Computed values

Ta3InB2 in P63/mmc / DFT-r2SCAN / interband contribution to ε2 at 3 eV: 17 / interband contribution to ε2 at 5 eV: 12